HfB2 (P6/mmm), hydrogen interstitial, most stable position, H coordination: 1 B by r²SCAN => lowest of the three local vibrational mode energies of H (host atoms fixed) 133 meV, ħω_2 of H in the frozen host (ω1 ≤ ω2 ≤ ω3) 198 meV, highest of the three localised-mode energies of hydrogen (frozen host) 198 meV
Ti3SiC2 (P6_3/mmc), H trapped at a vacancy of C, hydrogen with 6 Ti in its first coordination shell by r²SCAN => lowest of the three local vibrational mode energies of H (host atoms fixed) 88 meV, ħω_2 of H in the frozen host (ω1 ≤ ω2 ≤ ω3) 111 meV, highest of the three localised-mode energies of hydrogen (frozen host) 111 meV